Simulation summary

compound; space group; system; method; remark; surface energy [J/m2]
(100)-oriented Nb2Pd surface; No. 69; 9.0 Å slab; r²SCAN; -; 2.46
(100)-oriented BaPd2P4 surface; No. 139; 10.2 Å slab; HSE06; doubtful: it includes the strain energy of another functional's geometry; 0.49
(11-20)-oriented RuIr3 surface; No. 166; 4.0 Å slab; PET-OMat-S (machine-learned potential); -; 2.83
(110)-oriented Heusler TiPd2Al surface; No. 225; 19.7 Å slab; EAM (force field); -; 1.31
(110)-oriented Ta2MnRu surface; No. 123; 4.3 Å slab; r²SCAN; doubtful: it includes the strain energy of another functional's geometry; 2.58
(10-10)-oriented Pb3Sn3S2Se4 surface; No. 164; 3.6 Å slab; r2SCAN+rVV10; doubtful: it includes the strain energy of another functional's geometry; 0.56
(110)-oriented RhPdNiAl surface; No. 216; 6.3 Å slab; PBEsol+SOC; -; 1.97
(001)-oriented MgLaSn surface; No. 139; 8.2 Å slab; HISS; doubtful: it includes the strain energy of another functional's geometry; 0.60
(100)-oriented BaMgAsF surface; No. 129; 8.7 Å slab; r2SCAN+SOC; doubtful: it includes the strain energy of another functional's geometry; 0.80
LaYPS; R3m; (11-20) surface, 4.0 Å film; r2SCAN+D3(BJ)+SOC; doubtful: it includes the strain energy of another functional's geometry; 1.32
(001)-oriented Au6Ag2Zn3 surface; No. 12; 10.3 Å slab; HSE06; doubtful: it includes the strain energy of another functional's geometry; 1.19
RuCo2Ni2; C2/m; (100) surface, 7.2 Å film; HSE06; doubtful: it includes the strain energy of another functional's geometry; 2.10
(10-10)-oriented LuCuAl surface; No. 189; 18.1 Å slab; BEEF-vdW; doubtful: it includes the strain energy of another functional's geometry; 1.56
(010)-oriented TcP3 surface; No. 62; 6.1 Å slab; PBEsol; -; 1.72
(110)-oriented FeRhPdZn surface; No. 216; 8.4 Å slab; LDA; doubtful: it includes the strain energy of another functional's geometry; 2.04
La3Co; Pnma; (001) surface, 13.0 Å film; r2SCAN+rVV10; -; 1.04
(100)-oriented CaIr2SiGe surface; No. 129; 8.3 Å slab; r2SCAN-L; doubtful: it includes the strain energy of another functional's geometry; 1.23
PdNiSn; P21/m; (001) surface, 12.4 Å film; PET-OMat-S (machine-learned potential); -; 0.73
(010)-oriented CoTiRhSe4 surface; No. 8; 8.7 Å slab; MACE-MPA-0 (machine-learned potential); -; 0.53
florenskyite (TiFeP); -; (001)-oriented surface, 10.1 Å slab; PBEsol; -; 2.98
RbLiTeCl6; P312; (11-20) surface, 6.6 Å film; PBEsol; -; 0.22
(010)-oriented Cu2GeO3 surface; No. 9; 15.9 Å slab; WC; doubtful: it includes the strain energy of another functional's geometry; 0.69
(100)-oriented Ba2CaS3 surface; No. 71; 8.6 Å slab; PBEsol; -; 0.74
(001)-oriented La3Pt3P2 surface; No. 63; 7.7 Å slab; rev-vdW-DF2; doubtful: it includes the strain energy of another functional's geometry; 1.38